First-principles data

r2SCAN+rVV10 predicts that W4Si8N16Se3 (P-1, triclinic) has a magnetization M of 0.00 Bohr magnetons per atom.
r2SCAN+U gives Mn2CoKO6 (Cm, monoclinic) (remark: the magnetic order is undecided) a magnetization M of 0.60 Bohr magnetons per atom.
DFT (r2SCAN) predicts that NiRb3S3 (C2/m, monoclinic) has a magnetization M of 0.00 Bohr magnetons per atom.
DFT (r2SCAN) predicts that NaHgSb (P63/mmc) has a magnetization M of 0.00 Bohr magnetons per atom.
r2SCAN+U+rVV10 gives Mn3LiCs2Cl12 (C2/m, monoclinic) a magnetization M of 0.67 Bohr magnetons per atom.
DFT-PBE predicts that BeRh2Mn (P4/mmm, tetragonal) has a magnetization M of 0.00 Bohr magnetons per atom.
DFT (r2SCAN) predicts that IrSrO4 (P2/c, monoclinic) has a magnetization M of 0.00 Bohr magnetons per atom.
r2SCAN+rVV10 predicts that MnCoSe2 (Pmc2_1, orthorhombic) has a magnetization M of 0.50 Bohr magnetons per atom.
r2SCAN+U predicts that Cr3SrO4 (Pm-3n, cubic) has a magnetization M of 0.00 Bohr magnetons per atom.
DFT-PBE predicts that ReCs2Cl6 (Fm-3m, cubic) has a magnetization M of 0.00 Bohr magnetons per atom.
r2SCAN+U+rVV10 predicts that FeCl3 (R-3c, rhombohedral) has a magnetization M of 0.00 Bohr magnetons per atom.
DFT (r2SCAN) gives MnBO3 (R-3, rhombohedral) (remark: the magnetic order is undecided) a magnetization M of 0.20 Bohr magnetons per atom.